DFT results

With r2SCAN + Boltzmann transport with a constant mean free path, we obtain for Ca3Al2Ge2 (Immm) (r2SCAN structure, axes a < b < c) (remark: not checked against measurements) a transverse orbital magnetoresistance Δρ/ρ at Bλ = 100 T nm (averaged over three axes) of 0.63 %, a transverse orbital magnetoresistance Δρ/ρ at Bλ = 1000 T nm (averaged over three axes) of 28 %, an ordinary (orbital) longitudinal magnetoresistance averaged over three axes at a field–mean-free-path product of 100 T nm of 0.40 % and an ordinary (orbital) longitudinal magnetoresistance averaged over three axes at a field–mean-free-path product of 1000 T nm of 12 %.
With r2SCAN + Boltzmann transport with a constant mean free path, we obtain for Ca₂Pd₂Ga (C2/c) (r2SCAN-relaxed structure, b < c < a) (remark: not checked against measurements) a transverse orbital magnetoresistance Δρ/ρ at Bλ = 100 T nm (averaged over three axes) of 2.6 %, a transverse orbital magnetoresistance Δρ/ρ at Bλ = 1000 T nm (averaged over three axes) of 51 %, an ordinary (orbital) longitudinal magnetoresistance averaged over three axes at a field–mean-free-path product of 100 T nm of 1.3 % and an ordinary (orbital) longitudinal magnetoresistance averaged over three axes at a field–mean-free-path product of 1000 T nm of 25 %.
Calculations on Ca3Ga5 (Cmcm) (r2SCAN structure, axes a < b < c) with HSE06 + Boltzmann transport with a constant mean free path (remark: not checked against measurements) yield a transverse orbital magnetoresistance Δρ/ρ at Bλ = 100 T nm (averaged over three axes) of 1.8 %, a transverse orbital magnetoresistance Δρ/ρ at Bλ = 1000 T nm (averaged over three axes) of 59 %, an ordinary (orbital) longitudinal magnetoresistance averaged over three axes at a field–mean-free-path product of 100 T nm of 0.67 % and an ordinary (orbital) longitudinal magnetoresistance averaged over three axes at a field–mean-free-path product of 1000 T nm of 12 %.
Calculations on SrRh2As2 (I4/mmm) (r2SCAN structure) with HSE06 + Boltzmann transport with a constant mean free path (remark: not checked against measurements) yield a transverse orbital magnetoresistance Δρ/ρ at Bλ = 100 T nm (averaged over three axes) of 0.63 %, a transverse orbital magnetoresistance Δρ/ρ at Bλ = 1000 T nm (averaged over three axes) of 26 %, an ordinary (orbital) longitudinal magnetoresistance averaged over three axes at a field–mean-free-path product of 100 T nm of 0.25 % and an ordinary (orbital) longitudinal magnetoresistance averaged over three axes at a field–mean-free-path product of 1000 T nm of 10 %.
Calculations on Sr₂Au₆Ga₃ (R3̄c) (relaxed using the r2SCAN functional) with LAK + Boltzmann transport with a constant mean free path (remark: not checked against measurements) yield a transverse orbital magnetoresistance Δρ/ρ at Bλ = 100 T nm (averaged over three axes) of 4.3 %, a transverse orbital magnetoresistance Δρ/ρ at Bλ = 1000 T nm (averaged over three axes) of 82 %, an ordinary (orbital) longitudinal magnetoresistance averaged over three axes at a field–mean-free-path product of 100 T nm of 2.3 % and an ordinary (orbital) longitudinal magnetoresistance averaged over three axes at a field–mean-free-path product of 1000 T nm of 31 %.
With PBEsol + Boltzmann transport with a constant mean free path, we obtain for MgAlSi (Pnma) (structure optimized with r2SCAN, axes chosen so that c > a > b) (remark: not checked against measurements) a transverse orbital magnetoresistance Δρ/ρ at Bλ = 100 T nm (averaged over three axes) of 3.2 %, a transverse orbital magnetoresistance Δρ/ρ at Bλ = 1000 T nm (averaged over three axes) of 65 %, an ordinary (orbital) longitudinal magnetoresistance averaged over three axes at a field–mean-free-path product of 100 T nm of 1.6 % and an ordinary (orbital) longitudinal magnetoresistance averaged over three axes at a field–mean-free-path product of 1000 T nm of 29 %.
Calculations on La2Ni2Zn (Immm) (r2SCAN structure, axes a < b < c) with r2SCAN + Boltzmann transport with a constant mean free path (remark: not checked against measurements) yield a transverse orbital magnetoresistance Δρ/ρ at Bλ = 100 T nm (averaged over three axes) of 2.3 %, a transverse orbital magnetoresistance Δρ/ρ at Bλ = 1000 T nm (averaged over three axes) of 60 %, an ordinary (orbital) longitudinal magnetoresistance averaged over three axes at a field–mean-free-path product of 100 T nm of 0.91 % and an ordinary (orbital) longitudinal magnetoresistance averaged over three axes at a field–mean-free-path product of 1000 T nm of 23 %.
With r2SCAN + Boltzmann transport with a constant mean free path, we obtain for CaCdPb (P6̄2m) (relaxed using the r2SCAN functional) (remark: not checked against measurements) a transverse orbital magnetoresistance Δρ/ρ at Bλ = 100 T nm (averaged over three axes) of 1.8 %, a transverse orbital magnetoresistance Δρ/ρ at Bλ = 1000 T nm (averaged over three axes) of 84 %, an ordinary (orbital) longitudinal magnetoresistance averaged over three axes at a field–mean-free-path product of 100 T nm of 0.57 % and an ordinary (orbital) longitudinal magnetoresistance averaged over three axes at a field–mean-free-path product of 1000 T nm of 13 %.
Calculations on Pd₅GaAs (P4/mmm) (relaxed using the r2SCAN functional) with r2SCAN + Boltzmann transport with a constant mean free path (remark: not checked against measurements) yield a transverse orbital magnetoresistance Δρ/ρ at Bλ = 100 T nm (averaged over three axes) of 1.5 %, a transverse orbital magnetoresistance Δρ/ρ at Bλ = 1000 T nm (averaged over three axes) of 45 %, an ordinary (orbital) longitudinal magnetoresistance averaged over three axes at a field–mean-free-path product of 100 T nm of 0.32 % and an ordinary (orbital) longitudinal magnetoresistance averaged over three axes at a field–mean-free-path product of 1000 T nm of 8.8 %.
With r2SCAN + Boltzmann transport with a constant mean free path, we obtain for Rh₃InPbS₂ (R3̄m) (relaxed using the r2SCAN functional) (remark: not checked against measurements) a transverse orbital magnetoresistance Δρ/ρ at Bλ = 100 T nm (averaged over three axes) of 1.6 %, a transverse orbital magnetoresistance Δρ/ρ at Bλ = 1000 T nm (averaged over three axes) of 67 %, an ordinary (orbital) longitudinal magnetoresistance averaged over three axes at a field–mean-free-path product of 100 T nm of 0.42 % and an ordinary (orbital) longitudinal magnetoresistance averaged over three axes at a field–mean-free-path product of 1000 T nm of 7.6 %.
With r2SCAN + spin-orbit coupling + Boltzmann transport with a constant mean free path, we obtain for Mg₄Rh₇As₆ (Im3̄m) (relaxed using the r2SCAN functional) (remark: not checked against measurements) a transverse orbital magnetoresistance Δρ/ρ at Bλ = 100 T nm (averaged over three axes) of 2.6 %, a transverse orbital magnetoresistance Δρ/ρ at Bλ = 1000 T nm (averaged over three axes) of 53 %, an ordinary (orbital) longitudinal magnetoresistance averaged over three axes at a field–mean-free-path product of 100 T nm of 1.0 % and an ordinary (orbital) longitudinal magnetoresistance averaged over three axes at a field–mean-free-path product of 1000 T nm of 20 %.
Calculations on La₄Rh₃ (I4̄3d) (relaxed using the r2SCAN functional) with r2SCAN + Boltzmann transport with a constant mean free path (remark: not checked against measurements) yield a transverse orbital magnetoresistance Δρ/ρ at Bλ = 100 T nm (averaged over three axes) of 2.9 %, a transverse orbital magnetoresistance Δρ/ρ at Bλ = 1000 T nm (averaged over three axes) of 63 %, an ordinary (orbital) longitudinal magnetoresistance averaged over three axes at a field–mean-free-path product of 100 T nm of 1.8 % and an ordinary (orbital) longitudinal magnetoresistance averaged over three axes at a field–mean-free-path product of 1000 T nm of 18 %.
With PBEsol + Boltzmann transport with a constant mean free path, we obtain for LiZnGe (P-6m2) (r2SCAN structure) (remark: not checked against measurements) a transverse orbital magnetoresistance Δρ/ρ at Bλ = 100 T nm (averaged over three axes) of 1.5 %, a transverse orbital magnetoresistance Δρ/ρ at Bλ = 1000 T nm (averaged over three axes) of 42 %, an ordinary (orbital) longitudinal magnetoresistance averaged over three axes at a field–mean-free-path product of 100 T nm of 0.29 % and an ordinary (orbital) longitudinal magnetoresistance averaged over three axes at a field–mean-free-path product of 1000 T nm of 7.5 %.
Calculations on NiPdAs (P6̄2m) (relaxed using the r2SCAN functional) with PBEsol + Boltzmann transport with a constant mean free path (remark: not checked against measurements) yield a transverse orbital magnetoresistance Δρ/ρ at Bλ = 100 T nm (averaged over three axes) of 2.1 %, a transverse orbital magnetoresistance Δρ/ρ at Bλ = 1000 T nm (averaged over three axes) of 50 %, an ordinary (orbital) longitudinal magnetoresistance averaged over three axes at a field–mean-free-path product of 100 T nm of 0.87 % and an ordinary (orbital) longitudinal magnetoresistance averaged over three axes at a field–mean-free-path product of 1000 T nm of 16 %.
With r2SCAN + Boltzmann transport with a constant mean free path, we obtain for IrGa₂ (Cmcm) (r²SCAN meta-GGA geometry, axes labelled b, c, a from longest to shortest) (remark: not checked against measurements) a transverse orbital magnetoresistance Δρ/ρ at Bλ = 100 T nm (averaged over three axes) of 0.59 %, a transverse orbital magnetoresistance Δρ/ρ at Bλ = 1000 T nm (averaged over three axes) of 24 %, an ordinary (orbital) longitudinal magnetoresistance averaged over three axes at a field–mean-free-path product of 100 T nm of 0.23 % and an ordinary (orbital) longitudinal magnetoresistance averaged over three axes at a field–mean-free-path product of 1000 T nm of 8.0 %.
With PBEsol + Boltzmann transport with a constant mean free path, we obtain for Pb₂Bi₂Te₅ (P3̄m1) (relaxed using the r2SCAN functional) (remark: not checked against measurements; without dispersion, so weakly bound layers or chains may lie too far apart; its Fermi surface is small, so slight doping could change this greatly; it has a gap, or nearly one, in some functional, so may be no metal) a transverse orbital magnetoresistance Δρ/ρ at Bλ = 100 T nm (averaged over three axes) of 20 %, a transverse orbital magnetoresistance Δρ/ρ at Bλ = 1000 T nm (averaged over three axes) of 450 %, an ordinary (orbital) longitudinal magnetoresistance averaged over three axes at a field–mean-free-path product of 100 T nm of 15 % and an ordinary (orbital) longitudinal magnetoresistance averaged over three axes at a field–mean-free-path product of 1000 T nm of 140 %.
Calculations on Cu₄Al (P2₁3) (relaxed using the r2SCAN functional) with LAK + Boltzmann transport with a constant mean free path (remark: not checked against measurements) yield a transverse orbital magnetoresistance Δρ/ρ at Bλ = 100 T nm (averaged over three axes) of 2.2 %, a transverse orbital magnetoresistance Δρ/ρ at Bλ = 1000 T nm (averaged over three axes) of 48 %, an ordinary (orbital) longitudinal magnetoresistance averaged over three axes at a field–mean-free-path product of 100 T nm of 0.97 % and an ordinary (orbital) longitudinal magnetoresistance averaged over three axes at a field–mean-free-path product of 1000 T nm of 17 %.
Calculations on Lu₂Ni₂In (Cmmm) (relaxed using the r2SCAN functional, c the shortest axis and b the longest) with LAK + Boltzmann transport with a constant mean free path (remark: not checked against measurements) yield a transverse orbital magnetoresistance Δρ/ρ at Bλ = 100 T nm (averaged over three axes) of 2.0 %, a transverse orbital magnetoresistance Δρ/ρ at Bλ = 1000 T nm (averaged over three axes) of 48 %, an ordinary (orbital) longitudinal magnetoresistance averaged over three axes at a field–mean-free-path product of 100 T nm of 0.73 % and an ordinary (orbital) longitudinal magnetoresistance averaged over three axes at a field–mean-free-path product of 1000 T nm of 15 %.
With r2SCAN + spin-orbit coupling + Boltzmann transport with a constant mean free path, we obtain for LiIrIn₂ (Fm3̄m) (relaxed using the r2SCAN functional) (remark: not checked against measurements) a transverse orbital magnetoresistance Δρ/ρ at Bλ = 100 T nm (averaged over three axes) of 0.23 %, a transverse orbital magnetoresistance Δρ/ρ at Bλ = 1000 T nm (averaged over three axes) of 13 %, an ordinary (orbital) longitudinal magnetoresistance averaged over three axes at a field–mean-free-path product of 100 T nm of 0.19 % and an ordinary (orbital) longitudinal magnetoresistance averaged over three axes at a field–mean-free-path product of 1000 T nm of 10 %.
Calculations on Ca₂N (R3̄m) (relaxed using the r2SCAN functional) with r2SCAN + Boltzmann transport with a constant mean free path (remark: not checked against measurements; without dispersion, so weakly bound layers or chains may lie too far apart) yield a transverse orbital magnetoresistance Δρ/ρ at Bλ = 100 T nm (averaged over three axes) of 0.16 %, a transverse orbital magnetoresistance Δρ/ρ at Bλ = 1000 T nm (averaged over three axes) of 13 %, an ordinary (orbital) longitudinal magnetoresistance averaged over three axes at a field–mean-free-path product of 100 T nm of 0.084 % and an ordinary (orbital) longitudinal magnetoresistance averaged over three axes at a field–mean-free-path product of 1000 T nm of 6.5 %.
With r2SCAN + spin-orbit coupling + Boltzmann transport with a constant mean free path, we obtain for LaMgAg (P-62m) (r2SCAN structure) (remark: not checked against measurements) a transverse orbital magnetoresistance Δρ/ρ at Bλ = 100 T nm (averaged over three axes) of 2.0 %, a transverse orbital magnetoresistance Δρ/ρ at Bλ = 1000 T nm (averaged over three axes) of 64 %, an ordinary (orbital) longitudinal magnetoresistance averaged over three axes at a field–mean-free-path product of 100 T nm of 1.1 % and an ordinary (orbital) longitudinal magnetoresistance averaged over three axes at a field–mean-free-path product of 1000 T nm of 22 %.
With HSE06 + Boltzmann transport with a constant mean free path, we obtain for Y2Ru3Ge5 (Ibam) (r2SCAN structure, axes c < a < b) (remark: not checked against measurements; this method found a gap on its coarse mesh, which may be false) a transverse orbital magnetoresistance Δρ/ρ at Bλ = 100 T nm (averaged over three axes) of 8.2 %, a transverse orbital magnetoresistance Δρ/ρ at Bλ = 1000 T nm (averaged over three axes) of 160 %, an ordinary (orbital) longitudinal magnetoresistance averaged over three axes at a field–mean-free-path product of 100 T nm of 4.0 % and an ordinary (orbital) longitudinal magnetoresistance averaged over three axes at a field–mean-free-path product of 1000 T nm of 36 %.
Calculations on LaIr3 (R-3m) (r2SCAN structure) with PBEsol + Boltzmann transport with a constant mean free path (remark: not checked against measurements) yield a transverse orbital magnetoresistance Δρ/ρ at Bλ = 100 T nm (averaged over three axes) of 4.0 %, a transverse orbital magnetoresistance Δρ/ρ at Bλ = 1000 T nm (averaged over three axes) of 84 %, an ordinary (orbital) longitudinal magnetoresistance averaged over three axes at a field–mean-free-path product of 100 T nm of 2.0 % and an ordinary (orbital) longitudinal magnetoresistance averaged over three axes at a field–mean-free-path product of 1000 T nm of 32 %.
With LAK + Boltzmann transport with a constant mean free path, we obtain for AuBe5-type LuCu₅ (relaxed using the r2SCAN functional) (remark: not checked against measurements) a transverse orbital magnetoresistance Δρ/ρ at Bλ = 100 T nm (averaged over three axes) of 3.9 %, a transverse orbital magnetoresistance Δρ/ρ at Bλ = 1000 T nm (averaged over three axes) of 71 %, an ordinary (orbital) longitudinal magnetoresistance averaged over three axes at a field–mean-free-path product of 100 T nm of 2.0 % and an ordinary (orbital) longitudinal magnetoresistance averaged over three axes at a field–mean-free-path product of 1000 T nm of 31 %.
With r2SCAN + Boltzmann transport with a constant mean free path, we obtain for L21 Ni₂ZrAl (relaxed using the r2SCAN functional) (remark: not checked against measurements; the lattice has imaginary phonons at 295 K in one or more functionals) a transverse orbital magnetoresistance Δρ/ρ at Bλ = 100 T nm (averaged over three axes) of 1.3 %, a transverse orbital magnetoresistance Δρ/ρ at Bλ = 1000 T nm (averaged over three axes) of 40 %, an ordinary (orbital) longitudinal magnetoresistance averaged over three axes at a field–mean-free-path product of 100 T nm of 0.86 % and an ordinary (orbital) longitudinal magnetoresistance averaged over three axes at a field–mean-free-path product of 1000 T nm of 13 %.
With r2SCAN + Boltzmann transport with a constant mean free path, we obtain for Cs (P6₃/mmc) (relaxed using the r2SCAN functional) (remark: not checked against measurements) a transverse orbital magnetoresistance Δρ/ρ at Bλ = 100 T nm (averaged over three axes) of 0.10 %, a transverse orbital magnetoresistance Δρ/ρ at Bλ = 1000 T nm (averaged over three axes) of 1.7 %, an ordinary (orbital) longitudinal magnetoresistance averaged over three axes at a field–mean-free-path product of 100 T nm of 0.039 % and an ordinary (orbital) longitudinal magnetoresistance averaged over three axes at a field–mean-free-path product of 1000 T nm of 0.62 %.
Calculations on L12 PtCu₃ (relaxed using the r2SCAN functional) with LAK + Boltzmann transport with a constant mean free path (remark: not checked against measurements) yield a transverse orbital magnetoresistance Δρ/ρ at Bλ = 100 T nm (averaged over three axes) of 0.84 %, a transverse orbital magnetoresistance Δρ/ρ at Bλ = 1000 T nm (averaged over three axes) of 17 %, an ordinary (orbital) longitudinal magnetoresistance averaged over three axes at a field–mean-free-path product of 100 T nm of 0.12 % and an ordinary (orbital) longitudinal magnetoresistance averaged over three axes at a field–mean-free-path product of 1000 T nm of 2.1 %.
Calculations on Zr₃Rh₅ (Cmcm) (r2SCAN-relaxed structure, b < c < a) with PBEsol + Boltzmann transport with a constant mean free path (remark: not checked against measurements) yield a transverse orbital magnetoresistance Δρ/ρ at Bλ = 100 T nm (averaged over three axes) of 1.8 %, a transverse orbital magnetoresistance Δρ/ρ at Bλ = 1000 T nm (averaged over three axes) of 35 %, an ordinary (orbital) longitudinal magnetoresistance averaged over three axes at a field–mean-free-path product of 100 T nm of 0.67 % and an ordinary (orbital) longitudinal magnetoresistance averaged over three axes at a field–mean-free-path product of 1000 T nm of 16 %.
Calculations on Re₃B (Cmcm) (r²SCAN meta-GGA geometry, axes labelled b, c, a from longest to shortest) with r2SCAN + spin-orbit coupling + Boltzmann transport with a constant mean free path (remark: not checked against measurements) yield a transverse orbital magnetoresistance Δρ/ρ at Bλ = 100 T nm (averaged over three axes) of 1.6 %, a transverse orbital magnetoresistance Δρ/ρ at Bλ = 1000 T nm (averaged over three axes) of 35 %, an ordinary (orbital) longitudinal magnetoresistance averaged over three axes at a field–mean-free-path product of 100 T nm of 0.66 % and an ordinary (orbital) longitudinal magnetoresistance averaged over three axes at a field–mean-free-path product of 1000 T nm of 14 %.
Calculations on MgGa (I41/a) (r2SCAN structure) with PBEsol + Boltzmann transport with a constant mean free path (remark: not checked against measurements) yield a transverse orbital magnetoresistance Δρ/ρ at Bλ = 100 T nm (averaged over three axes) of 4.1 %, a transverse orbital magnetoresistance Δρ/ρ at Bλ = 1000 T nm (averaged over three axes) of 69 %, an ordinary (orbital) longitudinal magnetoresistance averaged over three axes at a field–mean-free-path product of 100 T nm of 2.6 % and an ordinary (orbital) longitudinal magnetoresistance averaged over three axes at a field–mean-free-path product of 1000 T nm of 33 %.
With r2SCAN + Boltzmann transport with a constant mean free path, we obtain for LuNiP (P6₃/mmc) (relaxed using the r2SCAN functional) (remark: not checked against measurements) a transverse orbital magnetoresistance Δρ/ρ at Bλ = 100 T nm (averaged over three axes) of 0.41 %, a transverse orbital magnetoresistance Δρ/ρ at Bλ = 1000 T nm (averaged over three axes) of 12 %, an ordinary (orbital) longitudinal magnetoresistance averaged over three axes at a field–mean-free-path product of 100 T nm of 0.11 % and an ordinary (orbital) longitudinal magnetoresistance averaged over three axes at a field–mean-free-path product of 1000 T nm of 3.6 %.
With r2SCAN + Boltzmann transport with a constant mean free path, we obtain for TaZn₂ (P6₃/mmc) (relaxed using the r2SCAN functional) (remark: not checked against measurements) a transverse orbital magnetoresistance Δρ/ρ at Bλ = 100 T nm (averaged over three axes) of 1.6 %, a transverse orbital magnetoresistance Δρ/ρ at Bλ = 1000 T nm (averaged over three axes) of 54 %, an ordinary (orbital) longitudinal magnetoresistance averaged over three axes at a field–mean-free-path product of 100 T nm of 0.58 % and an ordinary (orbital) longitudinal magnetoresistance averaged over three axes at a field–mean-free-path product of 1000 T nm of 13 %.